First-principles data

- monoclinic OsScO4 [P21/c, no. 14]: r2SCAN meta-GGA calculated Eg 0.90 eV
- tetragonal Co2Nb [I4/mmm, no. 139]: r²SCAN+D3 bulk modulus B0 202 GPa